Computed values

Mg3HfAu4 [P4/mmm], point defect Cd(Mg) (site 1 of 2), substituted fraction x = 1/12
functional: DFT-r2SCAN
substitutional energy: 0.76 eV

half-Heusler ZrPdGe [F-43m], (110) surface, 10.8 Å film
functional: DFT (LDA)
remark: doubtful: it includes the strain energy of another functional's geometry
surface energy per unit area: 2.17 J/m²

HfTa5C6 [C2/m], Sn substituting for Ta (site 3 of 3), 1 in 15
functional: DFT-r2SCAN
substitutional energy: 5.62 eV

Nb2RuTe4 [C2/m]
functional: SevenNet-l3i5 (machine-learned potential)
softest optical mode frequency at q = 0 (negative if unstable): 47.31 cm⁻¹

In3Al2As4Sb [C2], Zn substituting for Al (next to 4 As), 1 in 6
functional: DFT-r2SCAN
calculated largest energy gap near the Fermi level: 0.552 eV
calculated energy gap between occupied and unoccupied states: 0.000 eV

In7GaTe3Se5 [P3m1], neutral point defect V(Se) (site 2 of 5), supercell size: 48 atoms, reference: pure elements
functional: MACE-MPA-0+D3(BJ) (machine-learned potential)
energy of formation: 2.48 eV

niobium trisulphide-I, point defect Ta(Nb) (site 1 of 2), substituted fraction x = 1/8
functional: HSE06+D3(BJ)
substitutional energy: 0.14 eV

LiVSi2O6 clinopyroxene [C2/c], (001) surface plane, 9.9 Å thick
functional: DFT-HSE06
E_vac − E_CBM: 4.21 eV

Rb2NaRhCl6 [P-3m1], (11-20) surface plane, 10.4 Å thick
functional: DFT-HSE06
calculated lowest direct bandgap: 3.199 eV

InGa5P4As2 [C222], neutral point defect Ga(i), 24 atoms/cell
functional: DFT-HSE06
calculated largest energy gap near the Fermi level: 0.324 eV
calculated energy gap between occupied and unoccupied states: 0.000 eV

RhAgAuZn3 [I4/mmm]
functional: rev-vdW-DF2
mean density of states in a window of roughly ±0.4 eV centred on E_F: 0.271 states/eV per atom

NbGa [I4_1/amd], (001) surface plane, 19.7 Å thick
functional: r²SCAN+D3(BJ)-ATM
calculated band-gap energy: 0.00 eV

Ti2Ru3Ga [P-3m1], point defect Ge(Ga), substituted fraction x = 1/6
functional: DFT-r2SCAN
a: 4.306 angstrom
cell parameter along the c axis: 10.50 angstrom
average distance from the dopant site to its 14 nearest neighbors: 2.796 angstrom
lattice volume change on a per-atom basis: -0.052 %

HfZrN2 [P6_3/mmc], (11-20) surface plane, 7.9 Å thick
functional: GAM
work function φ: 3.44 eV

Y8Pt3PSe4 [R-3m], neutral Y vacancy (next to 1 P, 2 Pt and 3 Se), 32-atom cell
functional: DFT-r2SCAN
mean density of states in a window of roughly ±0.4 eV centred on E_F: 0.553 states/eV per atom

LiAlS2 [R3m]
functional: DFT-r2SCAN
elastic modulus C44: 4.02 GPa
polycrystalline Poisson's ratio ν (Hill average): 0.357

Hf4InTe8 [R-3m]
functional: DFT-r2SCAN
a: 8.020 angstrom
cell parameter along the c axis: 24.33 angstrom

Ag2SiSTe2 [Cmc2_1]
functional: DFT-r2SCAN
atomic volume: 26.9 Å³ per atom

Ti6Ru7Al16 [Fm-3m]
functional: DFT (LDA)
mean density of states in a window of roughly ±0.4 eV centred on E_F: 0.776 states/eV per atom

BeZn4S5 [I-4m2], (100) surface, 7.4 Å film
functional: sX-LDA
ionisation energy: 6.85 eV

TaCoCuAl [P4mm], (110) surface, 4.0 Å film
functional: DFT-r2SCAN
average nearest-neighbor distance ⟨d_NN⟩: 2.416 angstrom
film thickness t from the outermost nuclear positions: 2.477 angstrom
shortest nearest-neighbor distance: 2.349 angstrom

La2Ni2O5 [C2/c]
functional: optB88-vdW
remark: doubtful: the moment doesn't fit the electron count, so bands are partly filled on this k-mesh
maximum local spin moment: 1.194 μ_B

Sn4S4Se3Te [Pm], neutral point defect V(S) (site 3 of 4), 24 atoms/cell
functional: HSE06+D3(BJ)
mean density of states in a window of roughly ±0.4 eV centred on E_F: 0.061 states/eV per atom

ThCuPO [P4/nmm], (100) surface, 3.9 Å film
functional: BEEF-vdW
E_vac − E_CBM: 4.09 eV

Sr2Ca2MgIn3 [R3m]
functional: DFT-r2SCAN
atomic volume: 31.3 Å³ per atom

barium bismuth oxide [R3]
functional: DFT-HSE06
calculated largest energy gap near the Fermi level: 2.785 eV
calculated energy gap between occupied and unoccupied states: 2.785 eV

V16SiC4 [C2/m]
functional: r²SCAN+D3(BJ)-ATM
mean density of states in a window of roughly ±0.4 eV centred on E_F: 0.716 states/eV per atom

Ti5RhSb2 [I4/mcm], (101) surface, 9.2 Å film
functional: PET-MAD-S 1.6 (machine-learned potential)
surface energy per unit area: 1.69 J/m²

BaAg4As2 [P4_2/mnm], (001) surface plane, 4.3 Å thick
functional: DFT-PBEsol
surface energy per unit area: 0.65 J/m²

Zr2Al3 [P4/m], (110) surface plane, 9.4 Å thick
functional: DFT-HSE06
mean density of states in a window of roughly ±0.2 eV centred on E_F: 0.505 states/eV per atom

TiNiCu2 [P4/nmm], (100) surface plane, 9.2 Å thick
functional: DFT-r2SCAN
mean density of states in a window of roughly ±0.2 eV centred on E_F: 0.641 states/eV per atom

Mo2RhNi [I4/mmm]
functional: DFT (LDA)
θ_D from elastic constants: 475.8 K